AuSbS2 (space group P-1) by DFT-r2SCAN => mean high-frequency relative permittivity 7.713, directionally averaged long-wavelength refractive index 2.777
HgSb2Se2Cl2 (space group C2/m), +1.6% biaxial strain in the (001) plane by DFT-PBEsol (remark: doubtful) => mean high-frequency relative permittivity 11.23, directionally averaged long-wavelength refractive index 3.351
thallium lithium cadmium oxide (TlLiCd₃O₄) (space group Cm) by r2SCAN+D4 => mean high-frequency relative permittivity 5.715, directionally averaged long-wavelength refractive index 2.391
Cs₃K₃BrCl₂I₃ (space group Cm) by DFT-r2SCAN => mean high-frequency relative permittivity 2.563, directionally averaged long-wavelength refractive index 1.601
SiGe₃N₄O₂ (space group P1) by r2SCAN+D3(BJ) => mean high-frequency relative permittivity 3.655, directionally averaged long-wavelength refractive index 1.912
indium gallium aluminum nitride (InGa₃AlN₅) (space group Imm2) by DFT-PBEsol (remark: doubtful) => mean high-frequency relative permittivity 6.278, average lattice thermal conductivity at 300 K 69.97 W m⁻¹ K⁻¹, Tr(κ_L)/3 at 300 K with zero isotopic mass variance 75.09 W m⁻¹ K⁻¹, directionally averaged long-wavelength refractive index 2.506
Al4P2AsSb (space group Pmm2) by DFT-PBEsol (remark: doubtful) => mean high-frequency relative permittivity 9.656, directionally averaged long-wavelength refractive index 3.107
potassium copper oxide (K₅CuO₄) (space group C2/m) by DFT-PBEsol (remark: doubtful) => mean high-frequency relative permittivity 3.759, directionally averaged long-wavelength refractive index 1.939
LaGeNO₂ (space group Imma) by DFT-PBEsol (remark: doubtful) => mean high-frequency relative permittivity 7.117, directionally averaged long-wavelength refractive index 2.668
Al4PAsSb2 (space group I-42m) by DFT-PBEsol (remark: doubtful) => mean high-frequency relative permittivity 10.73, directionally averaged long-wavelength refractive index 3.276
Cu₂GaBTe₄ (space group I-4), -1% [100] uniaxial strain by DFT-r2SCAN (remark: doubtful) => mean high-frequency relative permittivity 11.35, directionally averaged long-wavelength refractive index 3.369
cesium potassium cadmium oxide (CsKCdO₂) (space group C2/m) by r2SCAN+D3(BJ)-ATM (remark: doubtful) => mean high-frequency relative permittivity 3.589, directionally averaged long-wavelength refractive index 1.895